[r2SCAN] Cu8IrB8C31N32 (space group P1) (remark: the magnetic order is undecided): largest atomic moment = 0.31 μB, magnetisation = 0.01 T, lead of parallel spins over the best other order = 0.0 meV per magnetic atom
[r2SCAN+U] Ca3Ni4V(SO4)8 (space group C2/m): formation energy = -1.91 eV/atom